Formula & Symmetry & Functional & p-type pinning energy E_pin(p) − E_VBM(G₀W₀) [eV] & n-type doping limit below the G0W0 CBM [eV] \\
\hline
lithium metaborate & No. 9 & r²SCAN for the defects, against the other code's G0W0 band edges & 2.45 & 5.12 \\